First-principles data

the gas-phase oxidative addition Ir(hfac)(CO) + H2O → IrH(hfac)(OH)(CO), hfac: hexafluoroacetylacetonate by ωB97X-D3(BJ) -> product O-H distance for the bond that was broken 2.87 angstrom, Mayer's bond order for the ruptured oxygen-hydrogen bond in the reaction product 0.03, length of the newly formed Ir–O bond in the product 1.93 angstrom, Mayer bond order of the product's new iridium–oxygen bond 0.97, length of the newly formed Ir–H bond in the product 1.53 angstrom, Mayer bond order of the product's new iridium–hydrogen bond 0.96
the gas-phase oxidative addition MoHCp(CO)2 + CH3OH → MoH2(CH3O)Cp(CO)2 by ωB97X-D3(BJ) (remark: a species has a lower, rearranged form) -> product O-H distance for the bond that was broken 2.41 angstrom, Mayer's bond order for the ruptured oxygen-hydrogen bond in the reaction product 0.00, length of the newly formed Mo–O bond in the product 2.03 angstrom, Mayer bond order of the product's new molybdenum–oxygen bond 0.79, length of the newly formed Mo–H bond in the product 1.70 angstrom, Mayer bond order of the product's new molybdenum–hydrogen bond 0.74
gas-phase abstraction Co(Me-amd)2 + OH → Co(CH3NC(CH3)NCH2)(Me-amd) + H2O, Me-amd: N,N'-dimethylacetamidinate by ωB97X-D3(BJ) -> O-H distance (new bond, second product) 0.96 angstrom, O–H Mayer bond order in the second product (new bond) 1.00, Hirshfeld charge of the oxygen atom in the second product -0.33 e
gas-phase oxidative addition IrCp + H2O → IrHCp(OH) by ωB97X-D3(BJ) -> product O-H distance for the bond that was broken 2.43 angstrom, Mayer's bond order for the ruptured oxygen-hydrogen bond in the reaction product 0.00, length of the newly formed Ir–O bond in the product 1.92 angstrom, Mayer bond order of the product's new iridium–oxygen bond 1.01, length of the newly formed Ir–H bond in the product 1.60 angstrom, Mayer bond order of the product's new iridium–hydrogen bond 0.95